{"formula": "NiIBr", "sg": "Pnma, #62", "xc": "r²SCAN+rVV10", "maximum local magnetic moment [μB]": 1.43, "volume magnetization μ0M [T]": 0.00, "lowest energy among non-FM spin configurations, referenced to FM [meV per magnetic atom]": -42}
{"formula": "Ca3CrN3", "sg": "Cmcm, #63", "xc": "r2SCAN", "maximum local magnetic moment [μB]": 0.71, "volume magnetization μ0M [T]": 0.00, "lowest energy among non-FM spin configurations, referenced to FM [meV per magnetic atom]": -23}
{"formula": "Sr2Ni3Te2O12", "sg": "R3", "xc": "r2SCAN", "remark": "the magnetic order is undecided", "maximum local magnetic moment [μB]": 1.61, "volume magnetization μ0M [T]": 0.00, "abs(P(EF)) [%]": 0.0, "lowest energy among non-FM spin configurations, referenced to FM [meV per magnetic atom]": -1}
{"formula": "Sr2MgIrO6", "sg": "I4/m, #87", "xc": "r2SCAN", "maximum local magnetic moment [μB]": 1.11, "volume magnetization μ0M [T]": 0.00}